a-InGaZnO₄, Zn atom (bonded to 4 O; 3.60 Å from the defect) at an O vacancy (charge 0; the missing O was bonded to 1 Ga and 2 Zn; nearest metals Ga at 1.5 Å, Zn at 1.5 Å, Zn at 2.2 Å, Ga at 3.2 Å and Ga at 3.6 Å)
functional: LAK on r2SCAN geometries
remark: such values missed their lab check; a learned potential made the glass
⁶⁷Zn NMR quadrupolar coupling parameter C_Q: 14.7 MHz